At the SevenNet-l3i5+D3(BJ) (machine-learned potential) level, CsReF6 (11-20) (space group R-3) (film 8.0 angstroms in thickness) shows a surface energy γ of 0.2 J m-2.
At the GGA-PBEsol level, ScRu2CoGa4 (space group R-3m) shows a minimum optical phonon frequency ω_min at the Γ point (imaginary modes negative) of 92.42 cm-1.
At the GGA-PBEsol level, a substitutional Br impurity at the O site in MgAl2O4 (space group I41/amd) (substituted fraction x = 1/16) shows a substitution energy of 8.2 eV.
According to r²SCAN, Ba2LaCo2TaO8 (space group P4/mmm) has a mean density of states in a window of roughly ±0.4 eV centred on EF of 0.127 states/eV per atom, a degree of spin polarisation around EF of -36.98 % and a maximum local spin moment of 2.409 Bohr magnetons.
At the HSEsol level, the (100) surface of MnNi4Ge (space group C2/m) (11.2 Å film) (remark: doubtful: it includes the strain energy of another functional's geometry) shows a surface energy γ of 1.9 J m-2.
According to GGA-PBEsol, Mg6S4TeSe (space group P1) has a volume per atom of 25 Å3/atom.
According to GGA-PBEsol, a neutral Li-on-Sn antisite (site 1 of 2) in NaLiSn2Br6 (space group R3) (30-atom cell) (remark: doubtful: the moment doesn't fit the electron count, so bands are partly filled on this k-mesh) has a cell spin magnetic moment of 0.778 Bohr magnetons and a maximum local spin moment of 0.179 Bohr magnetons.
At the HSE level, Cr substituting for Pb in α-PbO (space group P4/nmm) (1 in 16) (remark: doubtful: differences from other cells or methods may come from unequal k-meshes, smearings or other settings) shows a maximum local spin moment of 3.120 Bohr magnetons.
At the HSE06+D3(BJ) level, Lu2SnCl2 (space group P-3m1) shows a calculated band gap of 0.0 eV.
According to r²SCAN, LaAg5Zn7 (100) (space group C2) (film 4.6 angstroms in thickness) has a surface energy γ of 1.1 J m-2.
According to vdW-DF-cx, the (001) surface of SrRuPb2O6 (space group P21/c) (12.4 Å film) has a mean density of states in a window of roughly ±0.2 eV centred on EF of 0.373 states/eV per atom, a degree of spin polarisation around EF of -35.78 % and a maximum local spin moment of 1.216 Bohr magnetons.
At the PET-OMat-S (machine-learned potential) level, SrInAlS4 (space group P4/nbm) shows a formation energy per atom of -1.3 eV atom⁻¹.
At the SevenNet-l3i5 (machine-learned potential) level, a neutral vacancy on the F sublattice in KGeF2Cl (space group P21/m) (40-atom supercell, elemental reference states) (remark: doubtful: it relaxed to a cell whose proportions differ from the given one's by over 8%) shows an E_f of 4.3 eV.
At the PBEsol+DMFT level, a substitutional Fe impurity at the Pt site in SnPtO4 (space group I41md) (12.5% Fe substitution) shows a maximum PM-phase persistent d-shell moment of 4.327 Bohr magnetons and a largest instantaneous d-shell magnetic moment of 4.405 Bohr magnetons.
According to MS1, a substitutional Pb impurity at the Sn site in a sheet of HfSnPtSe6 (substituted fraction x = 1/4) has a calculated largest spacing between adjacent energy levels near the Fermi level of 0.606 eV and a calculated energy of the lowest unoccupied state relative to the highest occupied state of 0.606 eV.
According to mBEEF, Y8Ge5S (space group I-4) has a mean density of states in a window of roughly ±0.4 eV centred on EF of 0.667 states/eV per atom.